First-principles data

According to r2SCAN, AgCuZnSiTe₄ [I4̄] (elements: metals) has an energy of the cheapest swap of two unlike atoms of 0.16 eV.

At the r2SCAN level, MnFe2Ga3 [Cmmm] shows an energy of the cheapest swap of two unlike atoms of 0.05 eV.